Calculated properties

## V_O near the a-Al2O3/a-SiO2 interface, 2-coordinated site (all Si) in a-SiO2, 1.7 Å away from interface 1, EF at the top of the a-Al2O3 valence band, μ set by molecular O2
HISS results
remark: one site in one model; not converged with the cell's size; not checked against measurements
formation energy of the defect with charge q = +2: -1.48 eV

## incoming H atom adsorbed on Mo(110) with 15.2 O per nm² already on the surface, 1.12 nm² surface supercell
optB88-vdW//rev-vdW-DF2 results
remark: the same calculation in rev-vdW-DF2 missed its lab check on clean surfaces; the surface itself rearranges
formation energy referenced to gas-phase H2: 0.20 eV
change in adsorption energy relative to the clean surface (positive = weaker binding): 0.87 eV

## SiH2Cl on the Ni/Si-terminated (111) facet of NiSi after preadsorption of 1.9 Cp rings per nm², 1.54 nm² surface supercell
RPBE//rev-vdW-DF2 results
remark: the same calculation in rev-vdW-DF2 missed its lab check on clean surfaces
formation energy E_f with respect to gaseous SiH4, HCl and H2: -1.26 eV

## CH2(ads) on NiAl(110) with Al/Ni termination
optB88-vdW//rev-vdW-DF2 results
remark: the same calculation in rev-vdW-DF2 missed its lab check
formation energy relative to CH4(g) and H2(g): 1.50 eV

## SiN(CH3)2* on W(110)
RPBE//rev-vdW-DF2 results
remark: the same calculation in rev-vdW-DF2 missed its lab check
ΔE_form (ref. CH4(g), NH3(g), SiH4(g), H2(g)): 0.51 eV

## cyclo[C(C(C)(CH2))CHCHC(CH2)CHCH](ads) on Ru(0001)
RPBE//rev-vdW-DF2 results
remark: the same calculation in rev-vdW-DF2 missed its lab check
formation energy relative to CH4(g) and H2(g): 11.71 eV

## CH3C(C)(CH2)NH2* on Co(0001)
optB88-vdW//rev-vdW-DF2 results
remark: the same calculation in rev-vdW-DF2 missed its lab check
formation energy E_f with respect to gaseous CH4, NH3 and H2: 3.63 eV

## Ti(N(CH3)2)N adsorbed on N/Ti-terminated TiN(100)
RPBE//rev-vdW-DF2 results
remark: the same calculation in rev-vdW-DF2 missed its lab check
formation energy relative to Ti(s), CH4(g), NH3(g) and H2(g): 2.63 eV

## C2 adsorbed on Si-terminated ZrSi2(021) (axes c < a < b)
rev-vdW-DF2 results
remark: this method missed its lab check
formation energy relative to CH4(g) and H2(g): 3.23 eV

## a-InGaZnO (In:Ga:Zn = 1:2:1) with one O atom replaced by N, EF = E_CBM, chemical potentials from ½N2 and ½O2, O site with bonds of 1.99 Å to Zn, 2.16 and 2.23 Å to In and 2.18 Å to Ga before substitution
HSE06 (relaxed in HSE06) results
remark: a learned potential made the glass; not checked against measurements, and a related check on crystals missed; one site in one model
formation energy at charge +1: 6.59 eV
formation energy at charge 0: 4.53 eV
formation energy at charge -1: 3.90 eV

## Ni(iPr-dad) adsorbed on Ni(111), iPr-dad: 1,4-diisopropyl-1,4-diazabutadiene
rev-vdW-DF2 results
remark: this method missed its lab check
formation energy relative to Ni(s), CH4(g), NH3(g) and H2(g): 6.41 eV

## surface-bound SiF2I on silicon-terminated NbSi2(10-12)
r2SCAN+rVV10//rev-vdW-DF2 results
remark: the same calculation in rev-vdW-DF2 missed its lab check; some starts fell apart, so it may be short-lived
ΔE_form (ref. HF(g), SiH4(g), HI(g), H2(g)): -4.36 eV

## interstitial H atom in the vicinity of the a-Al2O3/a-InGaZnO4 interface, d = 4.5 Å from interface 1 into a-InGaZnO4, bonding: 1 O (q = +1), 1 Ga (q = -1), EF = VBM of a-InGaZnO4, reference: molecular H2
r²SCAN results
remark: one site in one model; not checked against measurements
formation energy of the defect with charge q = -1: 2.28 eV

## Rh(cod) adsorbed on Rh(111) precovered with 4.0 N per nm², 1.01 nm² cell, cod: 1,5-cyclooctadiene
r2SCAN+rVV10//rev-vdW-DF2 results
remark: the same calculation in rev-vdW-DF2 missed its lab check on clean surfaces; the slab's lower magnetic state isn't used
formation energy (reference species: Rh(s), CH4(g), H2(g)): 7.20 eV
change in adsorption energy relative to the clean surface (positive = weaker binding): -0.27 eV

## Al(CH3)2(ads) on (Al,Sc)-terminated Al3Sc(111) with preadsorbed Al (16.4 nm⁻²), 1.16 nm² surface supercell
r2SCAN+rVV10//rev-vdW-DF2 results
remark: the same calculation in rev-vdW-DF2 missed its lab check on clean surfaces; the surface itself rearranges; the layer rearranges into a lower form than its reference; an adsorbed state may be short-lived
formation energy (reference species: Al(s), CH4(g), H2(g)): 0.90 eV
change in adsorption energy relative to the clean surface (positive = weaker binding): 0.58 eV

## F interstitial in amorphous In-Ga-Zn-O (In:Ga:Zn = 5:1:3), site where it relaxes to a fluoride ion in the -1 charge state, d(F–Zn) = 2.02 Å, d(F–In) = 2.33, 2.38 Å, EF = EC, μ_F = ½E(F2)
HSE06 (relaxed in HSE06) results
remark: a learned potential made the glass; not checked against measurements; one site in one model
formation energy at charge -1: -2.92 eV

## NH adsorbed on Si-terminated Mo5Si3(110)
rev-vdW-DF2 results
remark: this method missed its lab check
formation energy relative to NH3(g) and H2(g): -0.91 eV

## vacant oxygen site near the boundary between amorphous Al2O3 and the (-201) face of β-phase Ga2O3, 3.4 Å into the amorphous Al2O3 from interface 2, at a site bonded to 3 Al, Fermi level at the VBM of β-Ga2O3, against O2 molecules
HSE results
remark: one site in one model; not checked against measurements
formation energy of the defect with charge q = +1: 2.92 eV
formation energy of the defect with charge q = 0: 6.67 eV

## atom of hydrogen bound to the aluminum-terminated (100) face of RuAl already covered with 5.6 CH3 units per square nanometer, 1.07 nm² surface supercell
rev-vdW-DF2 results
remark: this method missed its lab check on clean surfaces
formation energy referenced to gas-phase H2: -0.24 eV
change in adsorption energy relative to the clean surface (positive = weaker binding): -0.05 eV

## interstitial H atom in the vicinity of the a-HfO2/a-InGa3Zn2O8 interface, distance to interface 2 = 0.9 Å, in a-InGa3Zn2O8, CN(O) = 1 at q = +1, CN(Hf) = 1 and CN(Zn) = 2 at q = -1, EF - E_VBM(a-InGa3Zn2O8) = 0, μ referenced to H2 molecules
HISS results
remark: one site in one model; not checked against measurements
formation energy of the defect with charge q = +1: -3.61 eV
formation energy of the defect with charge q = -1: 4.63 eV

## Rh(C2H4)(PF3)2(ads) on RhAl(110) with Al/Rh termination
RPBE//rev-vdW-DF2 results
remark: the same calculation in rev-vdW-DF2 missed its lab check
ΔE_form, energy zero set by solid Rh and CH4, HF, PH3 and H2 gases: -1.10 eV

## SiHI2 on Si-terminated TiSi(210) (b < c < a setting)
r2SCAN+rVV10//rev-vdW-DF2 results
remark: the same calculation in rev-vdW-DF2 missed its lab check; a bond is so stretched that an adsorbate may be little more than its pieces; some starts fell apart, so it may be short-lived
formation energy E_f with respect to gaseous HI, SiH4 and H2: -3.28 eV

## Ir(CH2CHCH2)2 adsorbed on Ir(211)
r2SCAN+rVV10//rev-vdW-DF2 results
remark: the same calculation in rev-vdW-DF2 missed its lab check
formation energy (reference species: Ir(s), CH4(g), H2(g)): 3.19 eV

## a-InGaZnO (In:Ga:Zn = 4:1:1) with one O atom replaced by N, O site initially coordinated by four In (2.12, 2.15, 2.17, 2.20 Å), Fermi level at the CBM, chemical potentials from ½N2 and ½O2
HISS results
remark: a learned potential made the glass; not checked against measurements, and a related check on crystals missed; one site in one model
formation energy at charge +1: 6.25 eV
formation energy at charge -1: 3.95 eV

## CH3CH2CH2C* on mixed Ru/Si-terminated RuSi(110) (CsCl structure)
RPBE//rev-vdW-DF2 results
remark: the same calculation in rev-vdW-DF2 missed its lab check
formation energy relative to CH4(g) and H2(g): 4.30 eV

## F dopant at the O site of amorphous In-Zn-O with cation ratio In:Zn = 5:1, site: O, original coordination: 2 Zn (1.87, 1.91 Å) + 1 In (2.03 Å), Fermi level: CBM, reference states: ½F2 and ½O2
HSE06 (relaxed in HSE06) results
remark: a learned potential made the glass; not checked against measurements; one site in one model; includes a lasting rearrangement of the glass
formation energy at charge -1: 0.89 eV

## interstitial O in amorphous In-Zn oxide (In:Zn = 1:2), at a site where it rests at charge 0 as a peroxide ion, with O bonded to Zn at 1.99 Å, In at 2.13 Å, Zn at 2.45 Å, and O bonded to Zn at 2.08 Å, In at 2.30 Å, In at 2.31 Å, Fermi level at the conduction band minimum, against ½O2
r²SCAN results
remark: a learned potential made the glass; not checked against measurements, and a related check on crystals missed; one site in one model
formation energy at charge 0: 0.67 eV

## interstitial F in amorphous In-Ga-Zn oxide (In:Ga:Zn = 10:1:1), at a site where it rests at charge -1 as a fluoride ion, with F bonded to In at 2.24 Å, Zn at 2.42 Å, In at 2.50 Å, In at 2.64 Å, Fermi level at the conduction band minimum, against ½F2
DD-PBE0 results
remark: a learned potential made the glass; not checked against measurements; one site in one model
formation energy at charge -1: -3.45 eV

## NH2NH adsorbed on Hf/N-terminated HfN(100)
r2SCAN+rVV10//rev-vdW-DF2 results
remark: the same calculation in rev-vdW-DF2 missed its lab check; the program warned about an electronic state
formation energy relative to NH3(g) and H2(g): 0.00 eV

## O interstitial in amorphous In-Ga-Zn-O (In:Ga:Zn = 3:1:2), mean over sites, Fermi level at the conduction band minimum, against ½O2
HSE results
remark: a learned potential made the glass; not checked against measurements, and a related check on crystals missed
formation energy at charge 0: 0.92 eV
formation energy at charge -2: -0.50 eV

## surface-bound CH3C(CH2)(CH3)N on aluminum-terminated Al3Ta(110)
RPBE//rev-vdW-DF2 results
remark: the same calculation in rev-vdW-DF2 missed its lab check
formation energy E_f with respect to gaseous CH4, NH3 and H2: 4.17 eV

## interstitial F in amorphous In-Ga-Zn oxide (In:Ga:Zn = 2:1:2), at a site where it rests at charge -1 as a fluoride ion, with F bonded to In at 2.13 Å, In at 2.32 Å, Fermi level at the conduction band minimum, against ½F2
r²SCAN results
remark: a learned potential made the glass; not checked against measurements; one site in one model
formation energy at charge -1: -3.02 eV